hydroxylated (001) surface of anatase TiO₂ with 4.7 terminal OH groups per nm², surface Ti atom (bonded to 5 O, and to N of the adsorbate; 1.5 Å below the adsorbate-free surface's top heavy atom) beside intact adsorbed SiMe2(NMe2)2, coverage 0.78 × 10¹⁴ cm⁻²
functional: r²SCAN ΔSCF on r²SCAN+rVV10 geometries
remark: its lab check passed, but had no case like this; the real surface's full reconstruction is left out; at best metastable, as a reacted form is lower; less sure for a transition metal in a compound
Ti 2p3/2 XPS shift due to initial-state effects, measured from the substrate's own peak: -0.19 eV